Simulation summary

formula & space group & case & theory & result \\
\hline
monoclinic AlBN$_{2}$ & P2$_{1}$/m & - & vdW-DF-C09 & near-Fermi-level density of states (DOS, window half-width ≈ 0.2 eV) 0.175 states/eV per atom \\
hexagonal ScTe & P6$_{3}$/mmc & +2% biaxial (0001) strain at constant perpendicular cell length & GAM & near-Fermi-level density of states (DOS, window half-width ≈ 0.2 eV) 0.694 states/eV per atom; energy difference ΔE with respect to the unstrained lattice 4.925 meV per atom; mean in-plane stress σ$_{∥}$ (positive = tensile) 1.646 GPa \\